| Crystal | Case | Method | Remark | Result |
|---|---|---|---|---|
| clean molybdenum (110) surface | inhibitor layer of hexafluoroacetylacetone (enol) (bound by Hhfac → C5HO2F6* + ½ H2), 1.54 nm² supercell, coverage of 0.7 molecules/nm² | r2SCAN+rVV10 | - | θ_vdW 0.28; maximum gap diameter, d_max 7.8 Å; mean height of the topmost atoms of the molecules above the surface 4.3 Å |
| reaction Ni(iPr-dad)2* → Ni(iPr-dad)* + iPr-dad* on Si-terminated NiSi2(111) | iPr-dad: 1,4-diisopropyl-1,4-diazabutadiene | harmonic transition-state theory on r2SCAN+rVV10//rev-vdW-DF2 | the same calculation in rev-vdW-DF2 missed its lab check on barriers; the path may rise further; only an estimate, as no saddle converged | log10 k_f(200 °C) in s⁻¹ 4.0; log10 k_f(300 °C) in s⁻¹ 5.5; log10 k_f(400 °C) in s⁻¹ 6.6; 300 °C reverse rate constant per site at unit coverages, log10(k/s⁻¹) -25.3; common logarithm of the reaction probability per molecule striking the surface from the gas at 300 °C -1.6 |
| perovskite (CaTiO₃)_8 cell with 1 O missing and Al occupying 2 of the Ti positions | most stable configuration found, fully relaxed, P1 symmetry, pseudocubic a ≤ b ≤ c | DFT (PBEsol) | not checked against measurements; the cell is polar, so this may be a frozen ferroelectric's response; includes local shifts around the defects | ionic polarisation using formal charges 4.1 μC/cm² |
| single C-for-W substitution 3.1 Å under the terminating Si plane of tetragonal WSi₂(112) | C displaced from the lattice site after relaxation | r2SCAN+rVV10 on rescaled rev-vdW-DF2 geometries | the same calculation in rev-vdW-DF2 missed its lab check on pure metals; a host atom moved far off its site; metastable, as a structure with a displaced host atom lies lower; reference state: metastable, as a structure with a displaced host atom lies lower | solute segregation energy (zero at the corresponding site 5.1 Å deep, negative where this site is more stable) -1.01 eV |
| interstitial H in amorphous In-Ga-Zn oxide (In:Ga:Zn = 1:3:2) | mean over sites | DD-PBE0 + transition-state theory with r2SCAN prefactors | a learned potential made the glass; not checked against measurements; in r2SCAN it would probably ionise first at some sites | log10(k/s⁻¹) of the lowest-barrier metal-to-metal H hop at 100 °C, q = -1 2.1; log10(k/s⁻¹) of the lowest-barrier metal-to-metal H hop at 250 °C, q = -1 5.1; log10(k/s⁻¹) of the lowest-barrier metal-to-metal H hop at 400 °C, q = -1 6.7 |
| free-standing (011) slab of monoclinic (P21/c) HfO₂ with 8 cation layers | 3 O_ads (peroxide)/37 Å² on each face | r2SCAN+rVV10 | not checked against measurements | mean metal–ligand bond distance ⟨d⟩ in metal layer 7 numbered from the termination with the higher vacuum level 2.138 Å; mean metal–ligand bond distance ⟨d⟩ in metal layer 8 numbered from the termination with the higher vacuum level 2.140 Å |
| amorphous InGaZnO₄ cooled from the melt at 3 K/ps | O atom (bonded to 1 In, 1 Ga and 1 Zn; 2.80 Å from the defect) at an O vacancy holding two H (charge 0; as two H on metals; the missing O was bonded to 1 In, 1 Ga and 2 Zn; nearest metals Ga at 1.9 Å, Zn at 2.2 Å, In at 2.4 Å, Zn at 2.5 Å and Ga at 3.5 Å) | r2SCAN meta-GGA | such values missed their lab check; a learned potential made the glass | oxygen-17 quadrupolar coupling C_Q 5.09 MHz; electric field gradient asymmetry parameter 0.43 |
| gas-phase reaction Al(nacnac)3 → Al(nacnac)2 + nacnac | nacnac: N,N'-dimethyl-2,4-pentanediiminato | r2SCAN-D4//PBE0-D3(BJ) | not checked against measurements; the program warned about an electronic state | bond dissociation enthalpy (BDE) at 298 K 283.2 kJ/mol |